First-principles data

When TiIrCoAl (F-43m) (at 16 GPa) is calculated with GGA-PBEsol, the mean Fermi velocity is 3.226 10⁵ m/s and the largest spin moment on one atom is 0.869 μB.
When Y2InS (R-3m) (in the Sc2InS lattice) is calculated with HSE (remark: doubtful), the mean Fermi velocity is 5.290 10⁵ m/s.